DFT results

Calculations on Sr₂Ag₂PtO₂Se₂ (I4/mmm) with PET-OMat-S (machine-learned potential) yield a B0 of 70 GPa.